DFT results

r2SCAN on HSE06 geometries gives a Mg atom occupying an Al lattice site complexed with an Y atom occupying an Al lattice site in α-Al2O3 (charge 0, spin 1/2, about C1 symmetry, nucleus: O with 4 Al at 1.86 to 1.99 Å, 2.55 Å from the atom with the most spin) (remark: in a test radical the isotropic part was over 25% off the all-electron value) a ¹⁷O A_iso of -9.20 MHz and a ¹⁷O dipolar hyperfine coupling T (A∥ = a_iso + 2T) of -10.8 MHz.
HSE gives a S atom occupying an O lattice site complexed with a S atom occupying an O lattice site in alpha-quartz SiO2 (space group No. 154) (+1 charge state, S = 1/2, symmetry close to C2) a total spin-up minus spin-down population of the O atoms of 0.09 electrons, a total spin-up minus spin-down population of the S atoms of 0.88 electrons and a total spin-up minus spin-down population of the Si atoms of 0.03 electrons.